compound, space group, method, energy relative to competing phases [meV/atom], total DOS at the Fermi energy [per eV per atom]
CaMg4Pd, Cmcm, r²SCAN, 32, 0.50